Simulation summary

With r2SCAN meta-GGA, we obtain for zb-GaN:Zn,Si with Zn on 4.17% and Si on 4.17% of cation sites (fully relaxed, single Ga44Zn2Si2N48 SQS) (remark: not checked against measurements) an energy relative to the wurtzite phase of 18.4 meV per formula unit. Calculations on a Si atom occupying a S lattice site in wurtzite cadmium sulphide with DD-RSH-CAM yield a shortest Si–Cd separation, defect charge -1 of 2.51 angstrom, a Si off-site displacement, q = -1 of 0.08 angstrom, a shortest Si–Cd separation, defect charge -2 of 2.47 angstrom and a Si off-site displacement, q = -2 of 0.04 angstrom. With rev-vdW-DF2, we obtain for the reaction cyclo[C(CH3)(O)CHCHCHCH]* → CH3C(O)CHCHCHCH* on Ir(111) a stretched C–C distance of the dissociating bond in the transition state of 2.21 angstrom, an abs(ν_imag) at the TS, rigid slab of 403 cm^-1, a net Bader charge of the adsorbate at the transition state of -0.43 e and a ZPE correction to Ea,fwd of -0.08 eV. Calculations on the gas-phase dissociative ionization e⁻ + IrMe → Ir⁺ + CH3 + 2 e⁻ with r2SCAN-D4//ωB97X-D3(BJ) (remark: not checked against measurements; a ground state's spin is unsure) yield a thermochemical threshold at 0 K of 11.72 eV. With r2SCAN+rVV10, we obtain for the band of the symmetric N-H stretch of weakly hydrogen-bonded NH2 bonded to Si (4 modes per cell) at the reacting site before the step N-MoF5* + N2H4 → N-MoF4(NHNH2)* + HF (earlier: MoF6 binds at N-H and loses F as HF; one surface proton had also moved) on β-Si3N4(0001) with 6.0 NH2/nm² and 6.0 NH/nm² (simulation cell of 1.5 nm²) (remark: such values missed their lab check in r2SCAN+rVV10; rough for a hydrogen-bonded group) an anharmonic wavenumber estimated from a Morse potential of 3361 cm^-1. Calculations on Mo-substitutional La in freestanding ML 2H-MoS2 with rev-vdW-DF2 (remark: such values missed their lab check) yield a (-1/-2) CTL above the VBM of 1.79 eV, a (-1/-2) CTL below the CBM of -0.06 eV and a (-1/-2) transition level referenced to vacuum of -4.37 eV. Calculations on the reaction O-H* + MoO2Cl2 → O-MoO2Cl* + HCl at a full inhibitor layer of butyltrihydroxysilane (bound by Si(nBu)(OH)3 + OH* → SiC4H11O3* + H2O; 3.6 per nm²) on amorphous Al2O3 with 7.2 OH per 100 Å² of surface (1.11 nm² supercell, gas pressure 10 Pa) with transition-state theory on HSE06-D3(BJ)//r2SCAN+rVV10 (remark: not checked against measurements; from a constrained structure, not a true saddle; one patch of a glass that a learned potential made; the separated products may be too high; the slab has a lower form; with estimated vibrations) yield a log₁₀ of the net reaction rate per surface site (s⁻¹) at 250 °C, side reactions ignored of -3.1, a log₁₀ of the net reaction rate per surface site (s⁻¹) at 400 °C, side reactions ignored of -2.5 and a log₁₀ of the net reaction rate per surface site (s⁻¹) at 550 °C, side reactions ignored of -2.0. With HSE06 ΔSCF on r2SCAN+rVV10 geometries, we obtain for an N atom (bonded to 2 H and C, and to Ga of the surface; donating an H bond to O) of intact adsorbed aniline on a-InGaZnO4 functionalized with OH at 6.9 groups/nm² (θ = 0.86 nm⁻²) (remark: its lab check passed, but had no case like this; one small patch, and a learned potential made the glass; the surface is metastable, as it has a lower form) a binding energy Eb of the nitrogen 1s level with respect to the vacuum level of the surface without adsorbates (calibrated to one measured line) of 405.14 eV. Calculations on a Mo atom (bonded to 6 F) of intact adsorbed MoF6 on uncovered (0001) face of cobalt (θ = 1.19 nm⁻²) with r2SCAN on r2SCAN+rVV10 geometries (remark: at best metastable, as a reacted form is lower) yield a ground-state QTAIM charge of Mo of 2.79 e, an atoms-in-molecules (AIM) charge on Mo with the core vacancy present and its charge counted of 2.40 e, a local spin magnetic moment on Mo in the ground state of 0.93 μ_B, a local spin moment ms(Mo) with the core hole present of 2.09 μ_B and a ΔN_Bader of the adsorbate (core-hole state minus ground state, overestimates charge transfer) of 1.31. Calculations on polar orthorhombic (Pca21) Hf0.5Zr0.5O2 with Y on 12.5% of the cation sites and W on 6.25% of the cation sites (stress-free, one quasi-random Hf13Zr13Y4W2O64 cell) with r2SCAN+rVV10 (remark: not checked against measurements) yield a bulk modulus (Voigt–Reuss–Hill average) of 191 GPa and an isotropic aggregate shear modulus, (GV + GR)/2 of 100 GPa. With RPBE//r2SCAN+rVV10, we obtain for the reaction Zr* + 4 F* + 4 HBr(g) → Zr vacancy + ZrBr4(g) + 4 HF(g) at a top Zr atom (originally bonded to already come out onto the surface, 6.4 Å from its site, and has 6 F) on fluorinated monoclinic ZrO2(-111), with 18.0 F per nm² (in a rebuilt form of the surface, 1.33 nm² cell) (remark: r2SCAN+rVV10 missed its lab check on which materials etch; the surface has many rebuilt forms, and lower ones may exist; the surface is metastable, as it has a lower form) a total reaction energy per atom removed of 1.83 eV. With HSE06-D3(BJ)//r2SCAN+rVV10, we obtain for the reaction GaCl3(g) → GaCl2* + Cl* (dissociative adsorption; GaCl2 goes to the Ga atom and Cl to the As atom) at a threefold atom at the trench's edge and the dimer atom that it bears (bare Ga and bare As) on clean GaAs(001)-β2(2×4) (2.55 nm² cell) (remark: not checked against measurements; one fragment hasn't reached its own site; other bonds change too) a reaction energy with the separated reactants as the zero of energy, to the product of -0.08 eV. With ωB97M-V//ωB97X-D3(BJ), we obtain for gaseous IrOCl⁻ (anion of: chlorooxoiridium) (remark: a ground state's spin is unsure) a spin multiplicity of the ground state of 2. Calculations on the gas-phase dissociation Si(NiPr2)⁻ → Si⁻ + NiPr2 with ωB97M-V//ωB97X-D3(BJ) (remark: not checked against measurements; a ground state's spin is unsure; more diffuse functions might bind the anion more) yield a 0 K dissociation energy of 2.65 eV. Calculations on a regular Si-N bond near the interface of Si3N4 on Si(001) (0.5 Å into the Si from interface 1, total charge 0, reaction: Si-N + H2O → Si-OH + H-N) with r2SCAN+rVV10 (remark: one path at one site in one model; not checked against measurements) yield a ΔETS vs. neutral site + H2O(g) of 0.43 eV and an EFS − E(site⁰) − E(H2O, gas) of -0.17 eV. Calculations on mode I cleavage on (100) in table salt in Fm-3m, #225 with r2SCAN meta-GGA (remark: this method missed its lab check; leaves out plastic flow and lattice trapping) yield a mode I critical stress intensity factor from the Griffith criterion, minimized over crack-front directions of 0.141 MPa m^0.5 and a Griffith fracture toughness K_Ic (max. over crack front orientations) of 0.142 MPa m^0.5. Calculations on Pca2₁ Hf0.5Zr0.5O2 with 6.25% Sc on cation sites, compensated by vacancies on 1.56% of O sites ((001) layer strained biaxially by -3%, random alloy modelled by a single Hf15Zr15Sc2O63 SQS, no domain walls, long axis as 1 and polarization direction as 3, fluorite taken as the nonpolar reference) with r2SCAN+rVV10 (remark: functionals disagree widely) yield a clamped-ion e33 of 0.67 C/m2 and an internal-strain contribution to the piezoelectric constant e33 of -1.01 C/m2. Calculations on Ti at the Σ3 (110) twist grain boundary in bcc Mo (substituting for Mo, 4.75 solute atoms per nm²) with r2SCAN meta-GGA (remark: the solute's site lies off the boundary plane; the solute changed the boundary's structure) yield a smallest distance between an titanium atom and any molybdenum atom of 2.71 angstrom, a smallest distance between two Ti atoms of 2.73 angstrom, a Bader charge qB of the Ti impurity of 1.09 e and a normal expansion relative to the clean grain boundary of 0.00 angstrom. Calculations on a Ga atom (bonded to 4 O; 3.17 Å from the defect) at an O vacancy holding one H (charge -1; as H on metal; the missing O was bonded to 2 In and 1 Ga; nearest metals In at 1.8 Å, In at 2.2 Å, Ga at 2.9 Å, Ga at 3.2 Å and Ga at 3.2 Å) in amorphous In-Ga oxide (In:Ga = 2:1) with HSE06 on r2SCAN geometries (remark: such values missed their lab check; a learned potential made the glass; it may ionize in a larger cell; metals trap two of the electrons, and in HSE06 such forms are almost never as stable as charge +1) yield a NQCC C_Q for Ga-71 of 28.0 MHz. Calculations on gaseous AlCpH⁺ (singlet, cation of: (cyclopentadienyl)hydridoaluminium) with ωB97X-D3(BJ) yield a centre-to-ligand Al–C distance of 2.119 angstrom, a centre-to-ligand Al–H distance of 1.542 angstrom and an angle between the Al–Cp centroid vector and the Al–H bond of 180 degrees. Calculations on zb-GaN:Lu with Lu on 25% of cation sites (fully relaxed, single Ga36Lu12N48 SQS) with HSE06 on r2SCAN+rVV10 geometries (remark: not checked against measurements) yield an energy relative to the wurtzite phase of 71.2 meV per formula unit. Calculations on an O atom (neighbours Ga at 1.86 Å (which has 4 O), Zn at 1.95 Å (4 O), Zn at 2.06 Å (4 O), Zn at 2.25 Å (5 O); 2.39 Å from the defect) at interstitial H (charge 0; as H on metal; nearest metals Zn at 1.8 Å, Ga at 2.8 Å, Zn at 2.9 Å, Zn at 3.0 Å and Zn at 3.2 Å) in amorphous In-Ga-Zn oxide (In:Ga:Zn = 1:3:6) with LAK on r2SCAN geometries (remark: a learned potential made the glass; the structure isn't a minimum in HSE06; this form is never the stable one in HSE06) yield an isotropic component of the ¹⁷O hyperfine tensor of -23.1 MHz, a smallest-magnitude ¹⁷O A-tensor principal component of -12.3 MHz, a ¹⁷O hyperfine tensor eigenvalue of second-largest magnitude of -12.4 MHz and a principal ¹⁷O hyperfine coupling constant of largest magnitude of -44.7 MHz. Calculations on the reaction SiH4(g) + H* → SiH3* + H2(g) (exchange with a surface group; the molecule's Si atom gives one of its own H atoms to the leaving group, and takes the surface's) at a surface Si atom on H-covered 4H-SiC(0001) (0.98 nm² cell) with r2SCAN+rVV10 (remark: not checked against measurements) yield an E_ads of the unreacted molecule (negative = bound) of -0.13 eV, a reaction energy ΔE, separated reactants → separated products of 1.84 eV, a product-complex energy relative to the separated reactants (products adsorbed, not yet desorbed) of 1.81 eV and a desorption energy of the gaseous product of 0.03 eV. With ωB97M-V//ωB97X-D3(BJ), we obtain for the gas-phase dissociation CuCl(NH2) → CuCl + NH2 (remark: not checked against measurements; the double hybrid and the other functionals disagree) a BDE at 0 K of 2.27 eV.